[PBEsol] ordered In₀.₂₅Ga₀.₇₅As₀.₁₂₅P₀.₃₇₅Sb₀.₅ (Fmm2, no. 42): mixing enthalpy with respect to P-4m2 InGa₃P₂Sb₂ and P-4m2 InGa₃As₂Sb₂ = 0.337 meV/atom